Simulation summary

- MgHg3Te4 (P-43m): r²SCAN+rVV10 cell volume per atom 34.4 Å^3/atom
- Co₃Ir (P2₁/m): r²SCAN cell volume per atom 11.9 Å^3/atom
- Mg₂NiMnO₄ (P4/mmm): r²SCAN+U overpotential for the oxygen evolution reaction (OER) 0.77 V, free energy change from *OH to *O 2.00 eV, OH* binding free energy ΔG_OH 0.75 eV, absolute deviation of ΔG_O − ΔG_OH from 1.6 eV 0.40 eV
- SrCd2As2 (P-3m1): r²SCAN+rVV10 magnetization M 0.00 μ_B/atom
- alpha-PbO2-type GeO₂ (Pbcn): DD-r²SCANH with spin-orbit coupling theoretical energy band gap 5.15 eV; vs experiment: GeO2 (rutile, P42/mnm): band gap 4.68 eV
- ScInO₂ (R3̄m): HSE theoretical energy band gap 0.00 eV
- Lu₆PtGe₂Si₈ (Pmm2): r²SCAN magnetization M 0.00 μ_B/atom
- MnPd₂ (Pnma): r²SCAN magnetization M 0.00 μ_B/atom
- (112)-oriented CeThO₄ surface (I4₁/amd): r²SCAN E_vac − E_VBM 6.29 eV
- ordered Ba₆Ga₁.₅Al₀.₅TeO₁₂ (Cmmm): r²SCAN+rVV10 magnetization M 0.00 μ_B/atom
- CaLa₂ZrO₆ (P2₁/c): HSE06, of the electrons alone, at long wavelengths optical anisotropy Δn 0.058, index of refraction (n) 2.007
- (112̄8)-oriented Ca₃SbBO₃ surface (P6₃/mmc): r²SCAN surface energy γ 0.91 J m-2
- (321)-oriented La₅Nd₃O₁₂ surface (I2₁3): r²SCAN surface energy γ 1.18 J m-2
- KSr2PCl2 (P63/mmc): r²SCAN mass per unit volume 2.85 g cm⁻³, decomposition energy ΔEd (compound minus competing phases) 19 meV/atom, energy of cohesion 3.77 eV atom⁻¹
- RbHg₄In₂Ga₃Se₆S₆ (P1): r²SCAN theoretical minimum direct energy gap 1.40 eV
- LuZrN₂ (P4/nmm): r²SCAN magnetization M 0.00 μ_B/atom